compound, symmetry, theory, remark, excess enthalpy over a mechanical mixture of I41/amd AuCl and I41/amd AuBr [meV/atom]
Au2BrCl, I41md, HSE06+D3(BJ)-ATM, doubtful: it includes the strain energy of another functional's geometry, -1.362